{"compound": "YAu2Zn2Ga", "space_group": "P-3m1", "method": "r2SCAN", "mean Bader charge (Y) [e]": 1.76, "mean Bader charge (Au) [e]": -1.18, "mean Bader charge (Zn) [e]": 0.24, "mean Bader charge (Ga) [e]": 0.12}
{"compound": "TaRhB2", "space_group": "Pnma", "method": "r2SCAN", "mean Bader charge (Ta) [e]": 1.63, "mean Bader charge (Rh) [e]": -0.54, "mean Bader charge (B) [e]": -0.55}
{"compound": "LaYInSn", "space_group": "Amm2", "method": "r2SCAN", "mean Bader charge (La) [e]": 1.30, "mean Bader charge (Y) [e]": 1.55, "mean Bader charge (In) [e]": -1.25, "mean Bader charge (Sn) [e]": -1.60}
{"compound": "Ti6PdGe2", "space_group": "P-62m", "method": "r2SCAN", "mean Bader charge (Ti) [e]": 1.03, "mean Bader charge (Pd) [e]": -2.35, "mean Bader charge (Ge) [e]": -1.92}
{"compound": "BeThN2", "space_group": "Cmcm", "method": "r2SCAN", "mean Bader charge (Be) [e]": 1.70, "mean Bader charge (Th) [e]": 2.43, "mean Bader charge (N) [e]": -2.07}
{"compound": "Ti3Ni12Sn", "space_group": "P4/mmm", "method": "r2SCAN", "mean Bader charge (Ti) [e]": 1.46, "mean Bader charge (Ni) [e]": -0.41, "mean Bader charge (Sn) [e]": 0.56}
{"compound": "TaSbO5", "space_group": "C2/c", "method": "r2SCAN", "mean Bader charge (Ta) [e]": 3.07, "mean Bader charge (Sb) [e]": 3.20, "mean Bader charge (O) [e]": -1.25}
{"compound": "La2Pt2Zn3", "space_group": "C2/m", "method": "r2SCAN", "mean Bader charge (La) [e]": 1.44, "mean Bader charge (Pt) [e]": -1.43, "mean Bader charge (Zn) [e]": -0.01}